DFT results

ThOsH₆ (thorium osmium hydride) (R-3m) (+3% equibiaxial strain in (10-10)) was studied in MACE-MPA-0+D3(BJ) (machine-learned potential), where its volume equals 8.8 A^3/atom. SrPbAlTaO₆ (F-43m) was studied in SevenNet-l3i5 (machine-learned potential), where its incompressibility equals 173 GPa. Within vdW-DF-cx, CaYCuSe₃ (calcium yttrium copper selenide) (Cmcm) is found to have a calculated E_g of 1.11 eV. Within PBEsol, perovskite YGaO₃ (Pnma) is found to have an incompressibility of 193 GPa. Within PBEsol+D3(BJ), the Ag-Sn compound AgSn (Pmma) (keeping the AgAl lattice) is found to have a density of states within about 0.2 eV of the Fermi energy of 0.317 states/eV per atom and an average band velocity magnitude at E_F of 10.56 10⁵ m/s. NaCu₃SSe (P3m1) was studied in r2SCAN+SOC, where its calculated E_g equals 0.92 eV. Na₂CdGeS₄ (I-42m) was studied in MACE-MPA-0 (machine-learned potential), where its G_Hill equals 7.57 GPa, its polycrystalline Young's modulus (Hill) equals 21.14 GPa, its elastic stiffness constant C11 equals 43.67 GPa, its elastic stiffness constant C12 equals 28.45 GPa, its elastic stiffness constant C13 equals 15.93 GPa and its elastic stiffness constant C33 equals 106.9 GPa. Within HSE06, HfTi₃P₄ (hafnium titanium phosphide) (Pm-3m) is found to have an incompressibility of 148 GPa. Within PBEsol, CaPtH₄ (calcium platinum hydride) (Immm) (remark: without LO-TO splitting) is found to have an ω_max(Γ) of 2108 cm⁻¹. Sr₆Bi₃IBr₂ (C2/m) was studied in SCAN, where its calculated lowest direct band-gap energy E_dir equals 1.012 eV. Within PBEsol, the Ti-Co-Ir compound Ti₃Co₂Ir₃ (P-62m) (uniaxial strain ε = -1.2% along [0001]) is found to have a wavenumber of the lowest-lying optical phonon at the Brillouin zone centre (negative if imaginary) of 87.51 cm⁻¹. Within LDA, Ga2Al2P3As (P3m1) (remark: without LO-TO splitting) is found to have an ω_max(Γ) of 446 cm⁻¹.